First-principles data

Formula, System, Functional, Remark, "Core-level O 1s binding energy (from the vacuum level of the adsorbate-free surface, calibrated to one measured line) [eV]", Core-level O 1s binding-energy shift (relative to the substrate's own line) [eV]
"hydroxylated monoclinic ZrO2(001), with 7.5 bridging OH per nm²", "O atom (in C7H12HfNO; bonded to H and Hf, and to Zr of the surface) of the adsorbed product of the step O-Hf(C5H5)(NMe2)2* + H2O → O-Hf(C5H5)(NMe2)(OH)* + HNMe2 (earlier: HfCp(NMe2)3 binds at O-H and loses NMe2 as HNMe2), coverage 0.93 per nm²", HSE06 ΔSCF on r2SCAN+rVV10 geometries, "its lab check passed, but had no case like this; the product may have lower forms", 536.81, 1.76
OH-terminated α-quartz SiO2(0001) with 9.7 OH nm⁻² as geminal silanols, "surface O atom (bonded to H and Si, and to Si of the adsorbate; donating an H bond to O; 0.1 Å below the adsorbate-free surface's top heavy atom) beside intact adsorbed SiH2, coverage 0.70 per nm²", PBEsol ΔSCF on r2SCAN+rVV10 geometries, "its lab check passed, but had no case like this", 539.04, 1.06